DFT results

With DFT (PBE), we obtain for C substituting for N (site 4 of 6) in InGa3Al2N6 [P3m1] (16.7% C) a unit-cell edge length a of 3.225 angstrom, a lattice parameter c of 16.25 angstrom, a ⟨d⟩ from the doped site to its 4 NNs of 2.130 angstrom and a relative change in mean atomic volume of 1.220 %.